{"compound": "Mg3P2 (magnesium phosphide)", "space_group": "P-3m1", "method": "DFT-PBEsol", "mass per unit volume [g/cc]": 2.330, "average distance from each atom to its closest neighbor [Å]": 2.579, "cell parameter a [Å]": 4.137, "c [Å]": 6.485, "average distance from the P site to its 7 nearest neighbors [Å]": 2.672, "experiment": "Mg3P2 (cubic, anti-Mn2O3 type, Ia-3): density 2.06 g/cm³"}
{"compound": "BC8 carbon", "method": "DFT (LDA)", "mass per unit volume [g/cc]": 3.688, "average distance from each atom to its closest neighbor [Å]": 1.445, "cell parameter a [Å]": 4.423, "average distance from the C site to its 4 nearest neighbors [Å]": 1.569, "experiment": "C (graphite, P63/mmc): density 2.25 g/cm³ (fibre)"}
{"compound": "Au2SnBi", "space_group": "P-6m2", "method": "DFT-PBEsol", "mass per unit volume [g/cc]": 12.52, "average distance from each atom to its closest neighbor [Å]": 2.827, "cell parameter a [Å]": 4.458, "average distance from the Au site to its 8 nearest neighbors [Å]": 2.889}
{"compound": "Bi2RuAlO6", "space_group": "P4/mmm", "method": "DFT-PBEsol", "mass per unit volume [g/cc]": 9.345, "average distance from each atom to its closest neighbor [Å]": 2.053, "cell parameter a [Å]": 3.839, "c [Å]": 7.742, "average distance from the Bi site to its 12 nearest neighbors [Å]": 2.723}
{"compound": "HgPbS2", "space_group": "P3m1", "method": "rVV10", "mass per unit volume [g/cc]": 6.260, "average distance from each atom to its closest neighbor [Å]": 2.668, "cell parameter a [Å]": 4.281, "c [Å]": 7.886, "average distance from the S site to its first coordination shell [Å]": 2.695}
{"compound": "HfTiO4", "space_group": "P-4m2", "method": "DFT-PBE", "mass per unit volume [g/cc]": 7.484, "average distance from each atom to its closest neighbor [Å]": 1.985, "cell parameter a [Å]": 3.504, "c [Å]": 5.248, "average distance from the Ti site to its 4 nearest neighbors [Å]": 1.960, "experiment": "HfTiO4 (Pbcn): density 7.21 g/cm³"}
{"compound": "FeCrSc2O6", "space_group": "R3", "method": "DFT-PBE", "mass per unit volume [g/cc]": 4.477, "average distance from each atom to its closest neighbor [Å]": 1.985, "cell parameter a [Å]": 5.195, "c [Å]": 13.98, "average distance from the Cr site to its 6 nearest neighbors [Å]": 1.989}
{"compound": "B4SbAs2P", "space_group": "P-42m", "method": "DFT-PBEsol", "mass per unit volume [g/cc]": 5.104, "average distance from each atom to its closest neighbor [Å]": 2.048, "cell parameter a [Å]": 4.833, "c [Å]": 4.817, "average distance from the B site to its 4 nearest neighbors [Å]": 2.092}
{"compound": "ZrTiPb2O6", "space_group": "P4/mmm", "method": "DFT-PBEsol", "mass per unit volume [g/cc]": 8.176, "average distance from each atom to its closest neighbor [Å]": 2.140, "cell parameter a [Å]": 4.055, "c [Å]": 8.024, "average distance from the Zr site to its 6 nearest neighbors [Å]": 2.054}
{"compound": "Cd2SSe", "space_group": "Pmc21", "system": "Pmc21 order with 25% unlike pairs", "method": "DFT-PBE", "mass per unit volume [g/cc]": 5.010, "average distance from each atom to its closest neighbor [Å]": 2.608, "cell parameter a [Å]": 4.287, "lattice parameter b [Å]": 14.88, "c [Å]": 6.982}
{"compound": "ZrNbO4", "space_group": "P4/nbm", "method": "DFT-PBE", "mass per unit volume [g/cc]": 6.094, "average distance from each atom to its closest neighbor [Å]": 2.015, "cell parameter a [Å]": 5.156, "c [Å]": 5.087, "average distance from the Nb site to its 4 nearest neighbors [Å]": 1.974}
{"compound": "YbNbO4", "space_group": "Cmmm", "method": "DFT-PBE", "mass per unit volume [g/cc]": 7.017, "average distance from each atom to its closest neighbor [Å]": 2.026, "cell parameter a [Å]": 6.865, "lattice parameter b [Å]": 7.074, "c [Å]": 3.215, "average distance from the Yb site to its 6 nearest neighbors [Å]": 2.209}
{"compound": "Cu4Br3Cl", "space_group": "Pm-3m", "method": "DFT-PBE", "mass per unit volume [g/cc]": 5.713, "average distance from each atom to its closest neighbor [Å]": 2.679, "cell parameter a [Å]": 5.358, "average distance from the Cu site to its 6 nearest neighbors [Å]": 2.679}
{"compound": "SnHf4O10", "space_group": "C2/m", "method": "DFT-PBEsol", "mass per unit volume [g/cc]": 10.33, "average distance from each atom to its closest neighbor [Å]": 2.171, "cell parameter a [Å]": 11.86, "lattice parameter b [Å]": 3.539, "c [Å]": 8.767, "β angle of the conventional unit cell [deg]": 119.8}
{"compound": "MnLa2Ba2O6", "space_group": "I4/mmm", "method": "DFT-PBEsol", "mass per unit volume [g/cc]": 6.464, "average distance from each atom to its closest neighbor [Å]": 2.262, "cell parameter a [Å]": 3.779, "c [Å]": 25.31, "average distance from the La site to its 2 nearest neighbors [Å]": 2.333}
{"compound": "GaAlAs2", "space_group": "P3m1", "method": "DFT-r2SCAN", "mass per unit volume [g/cc]": 4.483, "average distance from each atom to its closest neighbor [Å]": 2.454, "cell parameter a [Å]": 4.001, "c [Å]": 26.35, "average distance from the As site to its 4 nearest neighbors [Å]": 2.457}
{"compound": "MnSr2TeO6", "space_group": "I4/m", "method": "DFT-PBEsol", "mass per unit volume [g/cc]": 5.874, "average distance from each atom to its closest neighbor [Å]": 2.097, "cell parameter a [Å]": 5.620, "c [Å]": 8.124, "average distance from the Mn site to its 4 nearest neighbors [Å]": 2.088}
{"compound": "MoTiS5", "space_group": "Pmn21", "system": "at 4 GPa", "method": "DFT-PBEsol", "mass per unit volume [g/cc]": 3.674, "average distance from each atom to its closest neighbor [Å]": 2.199, "minimum first-shell distance around S [Å]": 2.058, "maximum distance from S to its first-shell neighbors [Å]": 2.387, "ΔV/V_0 [%]": -14.09}
{"compound": "NiS", "space_group": "Fm-3m", "system": "+1% biaxial strain in the (001) plane", "method": "DFT-PBEsol", "mass per unit volume [g/cc]": 5.887, "average distance from each atom to its closest neighbor [Å]": 2.315, "minimum first-shell distance around Ni [Å]": 2.315, "maximum distance from Ni to its first-shell neighbors [Å]": 2.351, "ε_⊥ (normal to the (001) plane) [%]": -0.550, "experiment": "unstrained NiS (millerite, R3m): density 5.5 g/cm³ (specific gravity)"}
{"compound": "In2GaAs3", "space_group": "Cmcm", "method": "DFT-PBEsol", "mass per unit volume [g/cc]": 5.718, "average distance from each atom to its closest neighbor [Å]": 2.580, "cell parameter a [Å]": 4.360, "lattice parameter b [Å]": 24.56, "c [Å]": 5.686, "average distance from the As site to its 3 nearest neighbors [Å]": 2.629}
{"compound": "TaBi2Se3", "space_group": "P3m1", "method": "PBE+D3(BJ)", "mass per unit volume [g/cc]": 9.358, "average distance from each atom to its closest neighbor [Å]": 2.766, "cell parameter a [Å]": 3.585, "c [Å]": 26.65, "average distance from the Ta site to its first coordination shell [Å]": 2.615}
{"compound": "GaAgLa2Sb4", "space_group": "P-4m2", "method": "DFT-PBE", "mass per unit volume [g/cc]": 7.152, "average distance from each atom to its closest neighbor [Å]": 3.111, "cell parameter a [Å]": 4.464, "c [Å]": 10.98, "average distance from the Ga site to its 8 nearest neighbors [Å]": 3.074}
{"compound": "V2NdSrO5", "space_group": "P4/mmm", "method": "DFT-PBEsol", "mass per unit volume [g/cc]": 6.481, "average distance from each atom to its closest neighbor [Å]": 2.071, "cell parameter a [Å]": 3.829, "c [Å]": 7.230, "average distance from the Sr site to its 12 nearest neighbors [Å]": 2.752}
{"compound": "ZnMgS2", "space_group": "P-4m2", "method": "DFT-PBEsol", "mass per unit volume [g/cc]": 3.062, "average distance from each atom to its closest neighbor [Å]": 2.362, "cell parameter a [Å]": 3.884, "c [Å]": 5.531, "average distance from the S site to its 4 nearest neighbors [Å]": 2.385}
{"compound": "Ir2NbZr", "space_group": "Amm2", "method": "DFT-r2SCAN", "mass per unit volume [g/cc]": 13.61, "average distance from each atom to its closest neighbor [Å]": 2.688, "cell parameter a [Å]": 4.388, "lattice parameter b [Å]": 3.093, "c [Å]": 10.22, "average distance from the Ir site to its 9 nearest neighbors [Å]": 2.797}
{"compound": "Al3Ga5As8", "space_group": "P3m1", "system": "P3m1 order with 12% unlike pairs", "method": "DFT-PBE", "mass per unit volume [g/cc]": 4.514, "average distance from each atom to its closest neighbor [Å]": 2.483, "cell parameter a [Å]": 4.050, "c [Å]": 26.65}
{"compound": "HgPbO2", "space_group": "Pmma", "method": "PBE+D3(BJ)", "mass per unit volume [g/cc]": 11.26, "average distance from each atom to its closest neighbor [Å]": 2.360, "cell parameter a [Å]": 4.873, "lattice parameter b [Å]": 5.000}
{"compound": "In2MnZrTe4", "space_group": "I-42m", "method": "DFT-PBEsol", "mass per unit volume [g/cc]": 6.240, "average distance from each atom to its closest neighbor [Å]": 2.878, "cell parameter a [Å]": 8.318, "c [Å]": 6.816, "average distance from the Zr site to its 4 nearest neighbors [Å]": 2.761}
{"compound": "Ca2ScNbO6", "space_group": "P4/mmm", "method": "DFT-PBE", "mass per unit volume [g/cc]": 3.963, "average distance from each atom to its closest neighbor [Å]": 2.119, "cell parameter a [Å]": 4.027, "c [Å]": 8.113, "average distance from the Sc site to its 6 nearest neighbors [Å]": 2.046}
{"compound": "tetragonal CaTiO3", "space_group": "I4/mcm", "method": "DFT-PBE", "mass per unit volume [g/cc]": 3.942, "average distance from each atom to its closest neighbor [Å]": 2.057, "cell parameter a [Å]": 5.409, "c [Å]": 7.829, "average distance from the Ca site to its 12 nearest neighbors [Å]": 2.739, "experiment": "a = 5.498, c = 7.783 Å (tetragonal I4/mcm, high-temperature phase, above 1498 K transition); CaTiO3 (Pnma): density 4.1 g/cm³ (293 K)"}
{"compound": "Y2Ga3N5", "space_group": "R-3m", "method": "DFT-PBEsol", "mass per unit volume [g/cc]": 6.689, "average distance from each atom to its closest neighbor [Å]": 2.220, "cell parameter a [Å]": 3.220, "c [Å]": 37.91, "average distance from the Ga site to its 6 nearest neighbors [Å]": 2.197}
{"compound": "Sn3ZrO6", "space_group": "P4/mmm", "method": "DFT-PBEsol", "mass per unit volume [g/cc]": 6.565, "average distance from each atom to its closest neighbor [Å]": 2.203, "cell parameter a [Å]": 4.111, "c [Å]": 8.134, "average distance from the Zr site to its 6 nearest neighbors [Å]": 2.057}